Crystal, Case, Functional, Remark, Result
Ga-Zn-O in the amorphous phase (Ga:Zn at. ratio 1:5), "Zn atom (bonded to 4 O at 1.94 to 2.04 Å) (the higher in coupling of 2 such), defect-free, quenched sample 6", r2SCAN with semicore states, such values missed their lab check; a learned potential made the glass, quadrupole coupling C_Q of ⁶⁷Zn 17.1 MHz
Ga-Zn-O in the amorphous phase (Ga:Zn at. ratio 2:1), "Zn atom (bonded to 4 O; 3.36 Å from the defect) at interstitial H (charge -1; as H on metal; nearest metals Zn at 1.6 Å, Ga at 1.9 Å, Ga at 2.9 Å, Ga at 2.9 Å and Ga at 3.0 Å)", r2SCAN, such values missed their lab check; a learned potential made the glass; usually not the lowest form at this charge, quadrupole coupling C_Q of ⁶⁷Zn 25.7 MHz; field-gradient asymmetry η 0.77
In-Zn-O in the amorphous phase (In:Zn at. ratio 1:5), "Zn atom (bonded to 4 O at 1.91 to 2.10 Å), defect-free, quenched sample 6", LAK on r2SCAN geometries, such values missed their lab check; a learned potential made the glass, quadrupole coupling C_Q of ⁶⁷Zn 24.3 MHz
amorphous Ga-Zn oxide (Ga:Zn = 1:2), "Zn atom (bonded to 4 O; 3.60 Å from the defect) at an O vacancy with one H 2.4 Å away (charge -1; as H on metal; the missing O was bonded to 1 Ga and 3 Zn; the metals nearest to the vacant site are Zn at 1.6 Å, Ga at 1.8 Å, Zn at 2.0 Å, Zn at 2.5 Å and Zn at 3.5 Å)", HSE06 on r2SCAN geometries, "such values missed their lab check; a learned potential made the glass; metals trap two of the electrons, and in HSE06 such forms are almost never as stable as charge +1", quadrupole coupling C_Q of ⁶⁷Zn 47.1 MHz